Simulation summary

Task: estimate the r2SCAN result for Rb3W2O8 in P2/c.
Answer: average volume per atom 19.3 A^3/atom

Task: estimate the r2SCAN+rVV10 result for the (010) orthorhombic LiHg2InS4 surface in Pmn2_1.
Answer: ionization potential 6.29 eV

Task: estimate the HSE06 result for Na3CaMg5Al3P8 in P1.
Answer: computed direct gap Eg^dir 2.48 eV

Task: estimate the r2SCAN+rVV10 result for orthorhombic CsTbTeI2 in Pnma.
Answer: energy of the next band above the CBM at the same k-point, relative to the CBM 0.05 eV, minimum splitting between the top two valence bands near the VBM 0.00 eV, minimum eigenvalue of the hole effective-mass tensor 1.08 m0, maximum eigenvalue of the hole effective-mass tensor 2.19 m0, magnitude of the exchange splitting of the valence band edge 0.00 eV and splitting between the top two valence bands at the VBM 0.02 eV

Q: What does r2SCAN+rVV10 give for tetragonal CuAl3PN5 in I-42m?
A: The B0 is 221 GPa.

Q: What does the study of a defect (r2SCAN, against HSE06's band edges) give for a Cl interstitial defect in orthorhombic YAlHf2O7 in Cmcm?
A: The defect formation energy E_f (EF at midgap, most favorable chemical potentials) is 5.35 eV and the E_f(Cl_i) at EF = E_VBM + Eg/2 with μ_Cl at its elemental value is 4.15 eV.

Q: What does r2SCAN0 give for rhombohedral ZnPdF6 in R-3?
A: The formation energy from the elements is -1.96 eV per atom.

Q: What does r2SCAN give for hexagonal TmCuO2 in P6_3/mmc?
A: The crystal density is 7.56 g/cm³ and the ΔE vs. competing phases is 25 meV per atom.